DFT results

At the r²SCAN with HSE06 band edges level, gallium on the cadmium site in wurtz-stannite AgCd₂GaS₄ (defect formation energy minimized over growth conditions) (remark: further charges may be stable) shows an E_form (EF at midgap) of 0.05 eV.
According to r²SCAN+rVV10 with HSE06 band edges, substitutional indium on the cadmium site in ordered Cd₀.₂₅Zn₀.₇₅Te (P-43m, no. 215) (defect formation energy minimized over growth conditions) (remark: further charges may be stable) has a formation energy at the VBM for charge state +1 of -0.77 eV and a formation energy at the VBM for charge state -1 of 3.11 eV.
At the HSE level, BaAl₂O(BO₃)₂(10-14) surface (R32, no. 155) (AlO termination above O, from the bulk band edges) shows an E_vac − E_CBM of 0.90 eV.
According to r²SCAN, CeY₃S₆(30-1) surface (P2₁/m, no. 11) (S termination above 2 S) has an energy of occupied surface states above the valence band maximum of 0.21 eV, a depth of empty surface states below the conduction band minimum of 0.17 eV and a mean of the two principal surface stresses (tension positive) of 1.1 N/m.
At the r²SCAN+rVV10 with HSE06 band edges level, a native molybdenum interstitial in ordered W₀.₅Mo₀.₅S₂ (Amm2, no. 38) (defect formation energy minimized over growth conditions) shows an E_form (EF at midgap) of 3.91 eV.
According to r²SCAN+rVV10 with HSE06 band edges, interstitial H in CdZnTe2 (Cm) (in the growth that favours it most) has an E_form (EF at midgap) of 2.00 eV.
At the HSE level, Cu₂ZnSiSe₃S(110) surface (Cm, no. 8) (half a plane of Zn termination above Se, from the bulk band edges) shows an E_vac − E_CBM of 3.76 eV.
According to r²SCAN, the dilute limit of Co doping in CrB-type vanadium monoboride (remark: it replaces V) has a solution enthalpy at the solid solubility limit of 1.01 eV, a solute misfit volume of -1.3 Å³ per solute atom and a magnetic moment of the solute atom of 1.5 μ_B.